CdMgSTe (I2₁2₁2₁), Cl_S, substitution level 1/8 by PBEsol -> substitutional energy 0.54 eV
monoclinic WO3 (P21/c) by HSE06 (remark: doubtful) -> calculated widest DOS gap near the Fermi level E_F 2.857 eV, calculated HOMO-LUMO energy gap ΔE_HL 2.857 eV; vs measured: band gap 2.7 eV
(101)-oriented AgY₃Zn₂ surface (P4/mmm), t_film = 10.1 Å by r²SCAN+SOC -> surface energy per unit area 1.39 J/m^2
FeGe₈Y₄ (Pmm2) by PBEsol -> near-Fermi-level density of states (DOS, window half-width ≈ 0.4 eV) 0.561 states/eV per atom, DOS spin polarization near E_F -9.04 %, largest local magnetic moment (spin contribution) 0.687 μ_B
Zr2O (P-3m1) by PBEsol -> near-Fermi-level density of states (DOS, window half-width ≈ 0.2 eV) 0.335 states/eV per atom, average v_F 4.595 10⁵ m/s
hexagonal Si₂W (P6₂22), Ge_Si, substitution level 1/18 by HSE06 (remark: doubtful: it includes the strain energy of another functional's geometry) -> substitutional energy 0.83 eV
HfIrNiPt (Pmmm), Au_Pt, substitution level 1/8 by r²SCAN -> lattice constant a 3.828 Å, b-axis length 3.871 Å, unit-cell parameter c 4.010 Å, average distance from the impurity site to the 12 nearest atoms 2.781 Å, volume change per atom 0.316 %
F₂O₆P₂Ti (P3̄) by rVV10 -> atomic volume 13.2 Å³ per atom
(010)-oriented Al₄CuPdY₂ surface (Amm2), t_film = 10.6 Å by HSE06 (remark: doubtful: it includes the strain energy of another functional's geometry) -> surface energy per unit area 1.56 J/m^2
(100)-oriented NiTi surface (Pnma), t_film = 10.2 Å by HSEsol -> near-Fermi-level density of states (DOS, window half-width ≈ 0.2 eV) 0.363 states/eV per atom
AgAuIn₂Ni₆ (Cm) by TM (remark: doubtful: it includes the strain energy of another functional's geometry) -> formation enthalpy 0.04 eV atom⁻¹
Sr2Si3 (Cmcm) by LDA -> near-Fermi-level density of states (DOS, window half-width ≈ 0.4 eV) 0.480 states/eV per atom
C₂GaGeTa₄ (P6̄m2) by PBEsol -> atomic volume 14.0 Å³ per atom
Co₂Pd (P6̄2m), neutral Vac_Pd, 36-site supercell by r²SCAN -> mean outward displacement of first-shell atoms from the defect site -0.047 Å, largest atomic shift in the host crystal 0.175 Å
Cd₄MgS₈Zn₃ (Pm) by r²SCAN+D3(BJ)-ATM -> calculated widest DOS gap near the Fermi level E_F 1.900 eV, calculated HOMO-LUMO energy gap ΔE_HL 1.900 eV
(101)-oriented N₄Sc₄Zr surface (I4/m), t_film = 11.4 Å by BEEF-vdW -> calculated band gap E_g 0.00 eV
1T-S₂V, Al_V, 11.1% Al doping by rVV10 -> near-Fermi-level density of states (DOS, window half-width ≈ 0.4 eV) 0.602 states/eV per atom, DOS spin polarization near E_F 25.99 %, net spin magnetisation per cell 5.421 μ_B, largest local magnetic moment (spin contribution) 0.696 μ_B
B₄DyMo (Pbam) by PBEsol -> lattice constant a 5.973 Å, b-axis length 11.57 Å, unit-cell parameter c 3.563 Å, volumetric mass density 8.142 g/cc, mean NN distance 2.009 Å, minimum distance between any two atoms 1.756 Å
Al₆Co₅Fe (Cmmm), neutral Bᵢ, 36-atom supercell, referenced to the pure elements by r²SCAN+rVV10 -> energy of formation 3.32 eV
LaNaO₆Ti₂ (Pmn2₁), neutral Vac_O (site 2 of 4), 40-site supercell by HSE06 (remark: doubtful) -> net spin magnetisation per cell 2 μ_B
ordered Si₁.₅Sn₀.₅C (P3m1) by SCAN -> near-Fermi-level density of states (DOS, window half-width ≈ 0.4 eV) 0.111 states/eV per atom
TaIr (Pmma) by LAK -> near-Fermi-level density of states (DOS, window half-width ≈ 0.4 eV) 0.706 states/eV per atom
(100)-oriented InRh₂U₂ surface (P4/mbm), t_film = 11.3 Å by BEEF-vdW (remark: doubtful: it includes the strain energy of another functional's geometry) -> surface energy per unit area 1.51 J/m^2
As₂In₃P (Pm), Fe_In (site 3 of 6), 8.33% Fe doping by r²SCAN+rVV10 -> net spin magnetisation per cell 5 μ_B, largest local magnetic moment (spin contribution) 3.634 μ_B
At₃CsK₂ (P3̄m1) by PET-MAD-S 1.6+D3(BJ) (machine-learned potential) -> elastic stiffness c44 8.12 GPa, Poisson's ratio ν_H in the Hill approximation 0.375, polycrystalline longitudinal sound velocity 1.829 km s⁻¹, transverse wave speed c_T in a polycrystalline solid 0.817 km s⁻¹, Debye temperature Θ_D from the average sound velocity 73.33 K
Bi₂PtSc₆ (P31m), neutral Pt_Bi, 27-atom supercell, referenced to the pure elements by MS-PBEl (remark: doubtful: it includes the strain energy of another functional's geometry) -> energy of formation -0.54 eV
CsCl-type AlRh, Re_Rh, substitution level 1/16 by PBEsol+DMFT -> largest screened d-shell local moment in the paramagnetic phase 0.016 μ_B, largest instantaneous d-shell magnetic moment 1.123 μ_B
FeGeOSe (Pca2₁), atomically thin sheet, layer count 2 by HSEsol (remark: not the ground state) -> net magnetic moment μ 1.00 μB per atom
Pb₄S₂SeTe (Pm), neutral Vac_S (site 1 of 2), 32-atom supercell, referenced to the pure elements by LDA (remark: doubtful: it includes the strain energy of another functional's geometry) -> energy of formation 2.48 eV
(010)-oriented S₆Sn₅ surface (C2/m), t_film = 11.2 Å by HSE06 -> mean NN distance 2.557 Å, slab thickness between the outermost nuclei 9.487 Å, minimum distance between any two atoms 2.414 Å
NbMoS3Se (P1), Cl substituting for Se, 1 in 6 by rev-vdW-DF2 -> near-Fermi-level density of states (DOS, window half-width ≈ 0.4 eV) 0.482 states/eV per atom
AlCrLa₃S₇ (P6₃), As_S (site 1 of 3), substitution level 1/14 by r²SCAN -> calculated widest DOS gap near the Fermi level E_F 0.831 eV, calculated HOMO-LUMO energy gap ΔE_HL 0.000 eV